Calculated properties

gas-phase oxidative addition Pt(CH3)2(cod) + GeH4 → PtH(GeH3)(CH3)2(cod), cod: 1,5-cyclooctadiene
functional: transition-state theory with Eckart tunneling on ωB97M-V//ωB97X-D3(BJ)
remark: this method missed its lab check on rates; may be far slower at low pressure
log₁₀ of the rate coefficient in cm³ molecule⁻¹ s⁻¹ at 100 °C in the high-pressure limit: -23.2
log₁₀ of the rate coefficient in cm³ molecule⁻¹ s⁻¹ at 200 °C in the high-pressure limit: -21.3
log₁₀ of the rate coefficient in cm³ molecule⁻¹ s⁻¹ at 300 °C in the high-pressure limit: -20.1
log₁₀ of the rate coefficient in cm³ molecule⁻¹ s⁻¹ at 400 °C in the high-pressure limit: -19.2

gaseous PtHI(PF3)3
functional: ωB97X-D3(BJ)
net dipole moment: 2.70 D

orthorhombic antimony selenide, N in an interstitial position (N_i)
functional: r²SCAN+rVV10
Bader charge on N for defect charge state q = +3: -1.05 e
Bader charge on N for defect charge state q = -1: -1.32 e
Bader charge on N for defect charge state q = -3: -1.56 e

B in-diffusion at Al-terminated Al3Ti(110), 1.4 B nm⁻², initial state: lowest-energy site ≤ 2.15 Å deep, final state: lowest-energy site 2.15–5 Å deep
functional: BEEF-vdW on rescaled rev-vdW-DF2 geometries
remark: not checked against measurements
overall barrier height excluding zero-point energy: 1.40 eV

clean germanium (001) surface with a 2×1 reconstruction, reaction Si4H10(g) → Si2H5* + Si2H5* (dissociative adsorption; the two halves go to facing atoms of two dimer rows) at whichever two nearby dimer atoms give the lowest path (bare Ge and bare Ge), A = 2.56 nm² per surface cell
functional: rev-vdW-DF2//r²SCAN+rVV10
remark: r2SCAN+rVV10 missed its lab check on barriers; a lower path may exist
activation barrier relative to the adsorbed state: 0.90 eV
ETS − E(separated reactants): 0.16 eV
reverse barrier: 1.63 eV
effective energy barrier (largest climb from any state to any later state on the path): 0.90 eV

rutile SnO2 in P42/mnm, Tc on Sn's site, net spin 1 μB at charge +2 and 2 μB at charge +1
functional: DFT (r2SCAN)
remark: such energies were too low in their lab check
classical (Franck-Condon) emission energy for radiative electron capture at charge +2: 0.78 eV
vertical optical transition energy for hole ionization at q = +2: 0.99 eV

a single Ru adatom on W(211)
functional: transition-state theory on RPBE with PBEsol's prefactor
remark: the same calculation in r2SCAN+rVV10 missed its lab check on barriers; the prefactor is assumed, and may be tenfold off
adatom-surface atom exchange rate per path at 25 °C: 5e-19 s⁻¹
adatom-surface atom exchange rate per path at 100 °C: 7.5e-13 s⁻¹
adatom-surface atom exchange rate per path at 250 °C: 8.2e-06 s⁻¹
adatom-surface atom exchange rate per path at 400 °C: 0.065 s⁻¹

Zn2SnO4 in P4122, interstitial Mo
functional: r²SCAN with HSE06 band edges
remark: a lower state may be missing; the guest may have taken a host atom's site; less sure for a partly filled d or f shell; an unsure finite-size correction; a charge may not be stable; the host's gap may be too narrow
(+5/+4) level relative to the valence band maximum: 1.15 eV
(+5/+4) level's depth below the conduction band minimum: 2.12 eV

alpha-quartz silica, Ge-for-Si substitution complexed with a Zr-for-Si substitution (GeSi–ZrSi), charge -1, spin 1/2, about C1 symmetry, nucleus: Si with 4 O at 1.59 to 1.64 Å, 3.08 Å from the atom with the most spin
functional: r²SCAN on HSE06 geometries
remark: a lower, rearranged state exists; the isotropic part lacks core polarization
²⁹Si isotropic hyperfine coupling constant: -19.7 MHz
²⁹Si anisotropic hyperfine parameter b (with A∥ = a + 2b): -2.30 MHz

NH2/Ir(211) precovered with hfac at a density of 1.6 nm⁻², 1.82 nm² cell, hfac: hexafluoroacetylacetonate
functional: rev-vdW-DF2
remark: this method missed its lab check on clean surfaces; the clean surface's cell may differ in width
ΔΔE_ads vs. clean surface (positive = weaker binding): -0.08 eV

Ga7AlAs8 in F-43m, Au in an interstitial position (Au_i), chemically ordered alloy, elemental reservoirs (Δμi = 0 for all species)
functional: rev-vdW-DF2 with HSE06 band edges
remark: a lower state may be missing; not checked against measurements
ΔHf (EF = E_VBM + Eg/2): 2.45 eV
thermodynamically stable charge state at EF = E_VBM + Eg/2: 1 e

O vacancy with added N near the amorphous SiO2/amorphous InGaZnO4 interface (model 2), 2.3 Å from interface 1 on the amorphous InGaZnO4 side
functional: HISS
remark: one site in one model; a metastable level in HSE06; includes a wider rearrangement of the stack; an unsure charge correction; the same calculation in HSE06 missed its lab check
+3/+2 CTL referenced to the VBM of amorphous InGaZnO4: 1.56 eV

H at an interstitial site in amorphous In-Si oxide (In:Si = 14:1 at. ratio), model 3 (152 atoms/cell), Fermi level at EC, reservoir ½H2
functional: DD-PBE0
remark: a learned potential made the glass; not checked against measurements
E_form (q = +1, most stable site): -1.28 eV
E_form at the most stable site (q = -1, hydride only for q = -1): 0.31 eV

amorphous HfO2 on amorphous In3GaZn2O8, O atom (bonded to 1 H at 0.98 Å, 1 Ga at 2.11 Å, 1 In at 2.24 Å and 1 Hf at 2.33 Å; bonded to the added H; 1.9 Å into the amorphous In3GaZn2O8 from the interface) at N on O's site with added H (charge +5; spin moment 1 μB; 1.8 Å into the amorphous In3GaZn2O8 from the interface) in a stack
functional: r²SCAN ΔSCF on HSE06 geometries
remark: atoms' shifts narrowly missed their lab check; one small model of the interface; the mean of any spin-split line; includes a wider rearrangement of the stack; atoms move off their sites
O 1s core-electron binding energy shift (ΔCEBE), zeroed at the interior average of the amorphous In3GaZn2O8 film without the defect: 2.27 eV

a-InGaZnO4 surface at a coverage of 6.9 OH/nm², band of the Ga-O stretch of O bonded to Ga and Mo (mixed with the symmetric Mo-O stretch of O bonded to Ga and Mo; the lower in wavenumber of 2 such; one mode per cell) at the reacting site after the step O-H* + O-MoO2Cl* → (O)2MoO2* + HCl (earlier: MoO2Cl2 binds at O-H and loses Cl as HCl), in-plane cell area of 1.2 nm²
functional: rev-vdW-DF2
remark: one small patch, and a learned potential made the glass; the product may have lower forms
mean bond distance of the stretching bonds: 1.884 Å

AlP (F-43m) with 6.25% of the P atoms replaced by C (1.5×10²¹ cm⁻³), periodically doped with neutral impurities, r2SCAN cell parameters from before doping, excluding SOC
functional: DFT (r2SCAN)
remark: not checked against measurements
depth of the Fermi level below the VBM (pristine host, same hole density, compensating jellium): 0.206 eV

amorphous-phase ZrO2, reaction Zr-O + HBr → Zr-Br + H-O of one molecule with one Zr-O bond, before the molecule arrives, at one 1.96 Å bond selected for its low-energy transition state, attacked Zr coordinated to 6 O, leaving O to 2 Zr at 146° to that bond
functional: r²SCAN+rVV10
remark: a learned potential made the glass
attacked-Zr Bader charge: 2.64 e
Bader charge of the leaving oxygen: -1.28 e

amorphous In-Ga-Zn-O (In:Ga:Zn = 1:4:1), O atom (bonded to 2 In, 1 Ga and 1 Zn; 3.45 Å from the defect) at an O vacancy (charge 0; the missing O was bonded to 2 Ga and 1 Zn; nearest metals Ga at 1.5 Å, Ga at 1.6 Å, Zn at 2.2 Å, Zn at 3.6 Å and Zn at 3.6 Å)
functional: DFT (r2SCAN)
remark: not checked against measurements; a learned potential made the glass; with the core hole its sign may differ
O 1s binding energy shift without final-state effects, relative to the O average in the defect-free film: -0.40 eV
ΔEB(O 1s, initial state) with respect to the same site in the defect-free cell: 0.11 eV

amorphous In-Ga-Zn-O (In:Ga:Zn = 2:3:1), Ga atom (bonded to 4 O; to 5 O without the defect; 2.40 Å from the defect) at an O vacancy holding one H (charge +1; as H on metal; the missing O was bonded to 3 In and 1 Ga; nearest metals In at 2.3 Å, In at 2.4 Å, Ga at 2.4 Å, In at 2.5 Å and Ga at 2.8 Å)
functional: HSE06 on r²SCAN geometries
remark: such values missed their lab check; a learned potential made the glass
nuclear quadrupole coupling constant C_Q of ⁷¹Ga: 13.4 MHz

β-silicon nitride, Al-for-Si substitution (AlSi), neutral charge state with 1 unpaired electron
functional: DFT (r2SCAN)
Al displacement from the ideal lattice site: 0.06 Å

4H-silicon carbide, S-for-C substitution complexed with O in an interstitial position (S_C–O_i), 4H polytype, charge +1, spin 1/2, on the quasi-cubic site of C, about C1 symmetry, nucleus: Si with 4 C at 1.81 to 1.89 Å, 1.81 Å from the atom with the most spin
functional: r²SCAN on HSE06 geometries
remark: this charge is never the stable one; the isotropic part lacks core polarization
²⁹Si isotropic hyperfine coupling constant: 30.8 MHz
²⁹Si anisotropic hyperfine parameter b (with A∥ = a + 2b): -1.13 MHz

amorphous In-Ga-Zn-O (In:Ga:Zn = 4:1:1), O atom (bonded to 3 In at 2.07 to 2.14 Å), pristine, quenched model 7
functional: DFT (r2SCAN)
remark: such values missed their lab check; a learned potential made the glass
¹⁷O quadrupolar coupling constant C_Q: 4.12 MHz
quadrupolar asymmetry: 0.68

Ru(0001) (clean surface), ordered monolayer of the amine C18H39N (R-NH2 → RNH2*, R = octadecyl), packing density 3.97 molecules/nm², 1 per supercell
functional: optB88-vdW on rev-vdW-DF2 geometries
remark: not checked against measurements; noisy by about 0.05 eV
substrate workfunction (WF) before SAM deposition: 5.32 eV

amorphous In-Zn oxide (In:Zn = 1:5), Zn atom (bonded to 4 O; 3.75 Å from the defect) at interstitial H (charge -1; as H on metal; nearest metals In at 1.8 Å, Zn at 1.8 Å, Zn at 2.8 Å, Zn at 2.9 Å and Zn at 3.0 Å)
functional: LAK on r²SCAN geometries
remark: such values missed their lab check; a learned potential made the glass; usually not the lowest form at this charge
⁶⁷Zn NMR quadrupolar coupling parameter C_Q: -20.8 MHz

Al4Sb3As in P-43m, Re-for-Al substitution (ReAl), ordered phase of the alloy
functional: r²SCAN+rVV10 with HSE06 band edges
remark: spin-orbit coupling matters here, and is left out; less sure for a partly filled d or f shell
(+1/0) level relative to the valence band maximum: 0.48 eV
(+1/0) level's depth below the conduction band minimum: 0.94 eV

amorphous In-Ga-Zn oxide (In:Ga:Zn = 1:1:2), In atom (bonded to 6 O; 3.63 Å from the defect) at an O vacancy holding one H (charge +1; as H on metal; the missing O was bonded to 1 Ga and 2 Zn; nearest metals Ga at 1.9 Å, Zn at 1.9 Å, Zn at 2.5 Å, Ga at 3.3 Å and Zn at 3.4 Å)
functional: DFT (r2SCAN)
remark: not checked against measurements; a learned potential made the glass; without the cell's charged background, about 0.2 eV higher per unit of positive charge; with the core hole its sign may differ
In 1s binding energy shift without final-state effects, relative to the In average in the defect-free film: -0.17 eV
ΔEB(In 1s, initial state) with respect to the same site in the defect-free cell: 0.03 eV

pristine InAs(110), surface In atom (bonded to 3 As, and to O of the adsorbate; 0.2 Å below the adsorbate-free surface's top heavy atom) beside the adsorbed product of the step H2O → OH* + H* (H2O dissociates at a bond to H), adsorption density 0.64 nm⁻²
functional: PBEsol ΔSCF on r²SCAN+rVV10 geometries
remark: its lab check passed, but had no case like this; the product may have lower forms
binding energy offset of the indium 3d5/2 photoemission peak from the substrate's own peak: -0.23 eV

TS for gas-phase protolytic ligand exchange between NbI5 and HN(CH3)2 forming Nb(N(CH3)2)I4 with release of HI, step 2 of 2 on the singlet surface
functional: ωB97X-D3(BJ)
r(H–I) for the bond made in the reaction: 1.81 Å
Mayer bond order of the H–I bond formed in the reaction: 0.73

CH3CH2CH* → CH3CH2C* + H* on the Si-terminated Mo5Si3(110) surface
functional: rev-vdW-DF2
remark: this method missed its lab check
transition-state energy relative to the adsorbed reactant: 0.53 eV

otherwise hydrogen-terminated Si(110) surface, band of the Si-Cl stretch of Cl bonded to Si (one mode per cell) at the reacting site after the step GeCl4(g) → GeCl3* + Cl* (at two bonded surface atoms (bare Si and bare Si)), in-plane cell area of 1.3 nm²
functional: r²SCAN+rVV10
remark: the product may have lower forms
harmonic frequency: 522 cm-1
ω_harm (D in place of H): 523 cm-1

single WS2 sheet, one impact of a neutral 5 eV Cl atom, θ = 0°, impact parameters 0.49 Å to the topmost S and 1.42 Å to W 1.6 Å below the top, T = 0 K, depth z positive into the slab from the highest host atom, z < 0 above it
functional: r²SCAN molecular dynamics
remark: one trajectory, not a mean
Ek(slab) after 95.9 fs: 1.79 eV
Ek(slab) after 115 fs: 0.94 eV
Ek(slab) after 135.1 fs: 1.17 eV
Ek(slab) after 177 fs: 1.82 eV
Ek(slab) after 387.5 fs: 1.37 eV

magnesium oxide, Li-for-Mg substitution complexed with a Mg-site vacancy (LiMg–VMg), charge 0, spin 1/2, about C2v symmetry, nucleus: Li with 6 O at 1.90 to 2.23 Å, part of the defect, 2.07 Å from the atom with the most spin
functional: PBEsol on HSE06 geometries
isotropic hyperfine constant a(⁷Li): -3.49 MHz
anisotropic ⁷Li hyperfine constant b (A∥ = a + 2b): 2.42 MHz
e²qQ/h for ⁷Li: 0.13 MHz
Voronoi spin population of the atom: 0.009 electrons